Calculated properties

HISS gives the (11-20) surface of SrHfP2 in R3m (5.7 Å film) an electron affinity of 3.11 eV.

HLE17 predicts that the (11-20) Al4N2PAs surface in P3m1 (8.8 Å thick layer) has an electron affinity of 4.34 eV.

DFT-HSE06 gives the (010) PbS2 surface in Pnnm (10.5 Å thick layer) an electron affinity of 3.16 eV.

DFT-r2SCAN predicts that the (010) surface of YCuSTe in P21/c (11.0 Å film) has an electron affinity of 4.60 eV.

DFT (LDA) predicts that the (100) surface of tetragonal BaO2 in I4/mmm (20.8 Å film) has an electron affinity of 2.12 eV.

DFT-r2SCAN predicts that the (100) Na3H2I surface in Immm (8.6 Å thick layer) has an electron affinity of 0.83 eV.

TM gives the (110) PbNiTh surface in F-43m (13.9 Å thick layer) an electron affinity of 3.45 eV.

HSE12s predicts that the (100) surface of KGdTe4 in P4/nbm (6.7 Å film) has an electron affinity of 3.91 eV.

rVV10 gives a two-dimensional structure of ordered Hf0.75Ti0.25Se2 in P2/m (2 layers thick) an electron affinity of 5.41 eV.

HISS predicts that the (10-10) surface of BaRuV2O8 in P-3m1 (4.8 Å film) (remark: doubtful: this k-mesh is coarse for a metal) has an electron affinity of 4.63 eV.

optPBE-vdW gives the (010) Bi2BaO6 surface in Fddd (8.1 Å thick layer) an electron affinity of 5.18 eV.

DFT (LDA) predicts that the (100) NaCsTe surface in P4/nmm (5.2 Å thick layer) has an electron affinity of 1.52 eV.

r2SCAN+SOC gives the (110) CdF2 surface in P4_2/mnm (7.2 Å thick layer) an electron affinity of 5.20 eV. In experiments on CdF2 (fluorite, Fm-3m), the electron affinity is 4 eV (single crystal, photoemission yield).

HISS predicts that the (11-20) surface of CdZn4Se2Te3 in R3m (4.2 Å film) has an electron affinity of 2.90 eV.

r2SCAN+D3(BJ) gives the (110) BiAuO2 surface in P2_1/m (9.2 Å thick layer) an electron affinity of 4.21 eV.

DFT-PBEsol predicts that the (010) SnCdTlKTe4 surface in I222 (4.2 Å thick layer) has an electron affinity of 4.47 eV.